DFT results

| compound | space group | case | method | remark | static dielectric constant |
|---|---|---|---|---|---|
| Ba3B2Ti3O12 | P-62m | +1.6% biaxial strain in the (0001) plane | GGA-PBEsol | - | 150.7 |
| NaAgMgSnS₄ | I-4 | - | GGA-PBEsol | doubtful | 7.9 |
| BaNiF₆ | R-3m | uniaxial strain ε = +2% along [1-100] | r²SCAN | - | 8.1 |
| chalcopyrite MgSiP₂ | - | uniaxial strain ε = -2% along [110] | GGA-PBEsol | doubtful | 11.3 |
| InAl₄N₅ | Imm2 | - | GGA-PBEsol | - | 9.3 |
| CsYS₂ | R-3m | - | r²SCAN | - | 11.6 |
| Ga2Al2PAs3 | Fmm2 | -1.5% biaxial strain in the (001) plane | r2SCAN+D4 | - | 11.1 |
| CsLiI₂ | P4/nmm | uniaxial strain ε = -1.5% along [001] | GGA-PBEsol | - | 8.0 |
| SrTa₂S₆ | P-31m | - | GGA-PBEsol | - | 69.3 |
| NaLiAg₂HfS₄ | P-42m | biaxial ε∥ = +2%, (001) plane | r²SCAN | - | 6.7 |
| MgZnHfO4 | Cm | - | r²SCAN | - | 16.0 |
| CaZn2WO6 | R3 | - | GGA-PBEsol | - | 20.9 |
| Zn₂As₃Br | C2/c | - | GGA-PBEsol | - | 15.1 |
| In₂PbBr₂I₂ | C2/m | - | GGA-PBEsol | - | 25.7 |
| Na₃F₂Cl | P-3m1 | - | GGA-PBEsol | - | 6.2 |
| Mg₃ZnTe₄ | P-43m | - | r2SCAN+D3(BJ)-ATM | - | 8.0 |
| BaPbSe₂ | P6₃/mmc | - | GGA-PBEsol | doubtful | 26.3 |
| SrCa₅O₆ | C2/m | biaxial ε∥ = -1.5%, (001) plane | r²SCAN | - | 14.5 |
| Cs2AgAuTiS4 | C222 | - | GGA-PBEsol | - | 9.8 |
| Ga₂AlP₂As | Imm2 | (010)-plane biaxial strain: +3%, cell clamped out of plane | GGA-PBEsol | doubtful | 13.5 |
| GaNbO₄ | C2/m | - | r²SCAN | - | 15.1 |
| K₂TeBr₄I₂ | I4/m | at the lattice parameters of Rb₂TeBr₄I₂ | r²SCAN | - | 9.7 |
| SrAgO2 | C2/m | -1.2% uniaxial strain along [001] | r²SCAN | doubtful | 17.6 |
| Ba2ZnH6 | P-3m1 | -1.2% biaxial strain in the (0001) plane | r2SCAN+D4 | - | 14.8 |